Compound & Symmetry & Case & Functional & Remark & Net spin moment of the cell [μB] & Largest spin moment on one atom [μB] \\
\hline
Cd3Hg3S4Se2 & P3m1 & P substituting for Se (next to 4 Cd), 1 in 6 & PBEsol & doubtful & 0.308 & 0.042 \\